Computed values

According to RPBE + transition-state theory with r2SCAN vibrations, Al3Sc (space group Pm-3m) (0.2 at.% excess Al) (remark: the same calculation in r2SCAN missed its lab check on diffusion in compounds; a lower path may exist) has an activation energy for net-transport (not tracer) diffusion of Al at 300 °C of 2.35 eV, a log₁₀(D / cm² s⁻¹) for net Al transport at 100 °C (non-tracer) of -32.4, a log₁₀(D / cm² s⁻¹) for net Al transport at 300 °C (non-tracer) of -21.3 and a log₁₀(D / cm² s⁻¹) for net Al transport at 400 °C (non-tracer) of -18.2. According to PBEsol + transition-state theory with r2SCAN vibrations, Al3Nb (space group I4/mmm) (stoichiometric crystal, D022 structure) (remark: the same calculation in r2SCAN missed its lab check on diffusion in compounds; leaves out a mechanism that could be faster; a lower path may exist) has an activation energy for net-transport (non-tracer) diffusion of Al in the basal plane at 300 °C of 2.88 eV, a log10 D of Al (D in cm²/s, net transport, not tracer) at 100 °C, perpendicular to the c axis of -39.9, a log10 D of Al (D in cm²/s, net transport, not tracer) at 300 °C, perpendicular to the c axis of -26.3 and a log10 D of Al (D in cm²/s, net transport, not tracer) at 400 °C, perpendicular to the c axis of -22.6. At the RPBE + transition-state theory with r2SCAN vibrations level, Ru2Al3 (space group I4/mmm) (stoichiometric crystal) (remark: the same calculation in r2SCAN missed its lab check on diffusion in compounds; uses lower magnetic states in which it wasn't relaxed; a lower path may exist) shows an activation energy for net-transport (non-tracer) diffusion of Al in the basal plane at 300 °C of 2.79 eV, a log10 D of Al (D in cm²/s, net transport, not tracer) at 100 °C, perpendicular to the c axis of -39.0, a log10 D of Al (D in cm²/s, net transport, not tracer) at 300 °C, perpendicular to the c axis of -25.9 and a log10 D of Al (D in cm²/s, net transport, not tracer) at 400 °C, perpendicular to the c axis of -22.2. At the RPBE + transition-state theory with r2SCAN vibrations level, hexagonal Zr₄Al₃ (space group P6/mmm, no. 191) (stoichiometric crystal) (remark: the same calculation in r2SCAN missed its lab check on diffusion in compounds; leaves out a mechanism that could be faster; a lower path may exist) shows a local Arrhenius slope −kB ∂ln D/∂(1/T) at 300 °C for net-transport, non-tracer D of Al along c of 4.97 eV, a log10 D_Al (cm²/s) at 100 °C, ∥ c, net transport, not tracer of -65.2, a log10 D_Al (cm²/s) at 300 °C, ∥ c, net transport, not tracer of -41.8 and a log10 D_Al (cm²/s) at 400 °C, ∥ c, net transport, not tracer of -35.3.